heavily arsenic-doped 3C-SiC (F-43m) with 0.926% silicon-site substitution (4.5×10²⁰ cm⁻³), neutral dopants arranged periodically, cell fixed to the undoped r2SCAN cell by r²SCAN (remark: not checked against measurements) → Δ(EF − E_CBM) on switching on spin-orbit coupling for the pristine host in the rigid-band approximation (RBA) at the same n-type carrier density -0.001 eV
F-substituted In2O3 (Ia-3, 2.08% of O atoms replaced, dopant density 9.5×10²⁰ cm⁻³), neutral dopants arranged periodically, cell fixed to the undoped r2SCAN cell by r²SCAN (remark: not checked against measurements) → Δ(EF − E_CBM) on switching on spin-orbit coupling for the pristine host in the rigid-band approximation (RBA) at the same n-type carrier density -0.001 eV
3C-SiC (F-43m) with Te on 3.12% of the C sites (1.5×10²¹ cm⁻³), periodic array of neutral dopants, at the undoped r2SCAN lattice by r²SCAN (remark: not checked against measurements) → Δ(EF − E_CBM) on switching on spin-orbit coupling for the pristine host in the rigid-band approximation (RBA) at the same n-type carrier density 0.000 eV
c-Si (Fd-3m) at a substitutional Te doping level of 9.2×10²⁰ cm⁻³ (atomic fraction 1.85%), neutral dopants arranged periodically, cell fixed to the undoped r2SCAN cell by r²SCAN (remark: not checked against measurements) → Δ(EF − E_CBM) on switching on spin-orbit coupling for the pristine host in the rigid-band approximation (RBA) at the same n-type carrier density 0.000 eV
Ta-doped 2H-WS2 (P63/mmc) with 2% of W sites substituted (3.7×10²⁰ cm⁻³), bulk layered phase, periodic dopants (q = 0), cell fixed to the undoped r2SCAN+rVV10 lattice by r2SCAN on r2SCAN+rVV10 geometries (remark: not checked against measurements) → (E_VBM − EF)_SOC − (E_VBM − EF)_noSOC for the rigid-band pristine host with the same number of holes -0.001 eV
3C-SiC crystal (F-43m) with 3.0×10²¹ indium atoms per cubic centimeter incorporated on 6.25% of its silicon sites, neutral dopants arranged periodically, cell fixed to the undoped r2SCAN cell by r²SCAN (remark: not checked against measurements) → (E_VBM − EF)_SOC − (E_VBM − EF)_noSOC for the rigid-band pristine host with the same number of holes 0.005 eV
3C-SiC crystal (F-43m) with 1.8×10²¹ bismuth atoms per cubic centimeter incorporated on 3.7% of its silicon sites, neutral dopants arranged periodically, cell fixed to the undoped r2SCAN cell by r²SCAN (remark: not checked against measurements) → Δ(EF − E_CBM) on switching on spin-orbit coupling for the pristine host in the rigid-band approximation (RBA) at the same n-type carrier density 0.000 eV
SnO2 (tetragonal, P42/mnm) with 2.08% F occupancy of the O site (1.1×10²¹ cm⁻³), neutral dopants arranged periodically, cell fixed to the undoped r2SCAN cell by r²SCAN (remark: not checked against measurements) → Δ(EF − E_CBM) on switching on spin-orbit coupling for the pristine host in the rigid-band approximation (RBA) at the same n-type carrier density -0.001 eV
P-doped 2H-WSe2 (P63/mmc) with 1.56% of Se sites substituted (5.0×10²⁰ cm⁻³), bulk layered phase, periodic dopants (q = 0), cell fixed to the undoped r2SCAN+rVV10 lattice by r2SCAN on r2SCAN+rVV10 geometries (remark: not checked against measurements) → (E_VBM − EF)_SOC − (E_VBM − EF)_noSOC for the rigid-band pristine host with the same number of holes -0.053 eV
2H-MoS2:P (P63/mmc, 6.25% S-site substitution, [P] = 2.3×10²¹ cm⁻³), bulk layered phase, periodic dopants (q = 0), cell fixed to the undoped r2SCAN+rVV10 lattice by r2SCAN on r2SCAN+rVV10 geometries (remark: not checked against measurements) → (E_VBM − EF)_SOC − (E_VBM − EF)_noSOC for the rigid-band pristine host with the same number of holes -0.013 eV
InAs (F-43m) with 6.25% of the In atoms replaced by Be (1.1×10²¹ cm⁻³), host at its undoped r2SCAN+rVV10 lattice constants, with regularly spaced neutral dopants by r²SCAN (remark: not checked against measurements) → (E_VBM − EF)_SOC − (E_VBM − EF)_noSOC for the rigid-band pristine host with the same number of holes 0.102 eV
P-substituted SiGe (F-43m, 3.12% P occupancy on the Ge site, 7.3×10²⁰ cm⁻³), ordered alloy phase, periodic dopants in the neutral charge state, lattice vectors of the r2SCAN-relaxed undoped host by r²SCAN (remark: not checked against measurements) → Δ(EF − E_CBM) on switching on spin-orbit coupling for the pristine host in the rigid-band approximation (RBA) at the same n-type carrier density 0.000 eV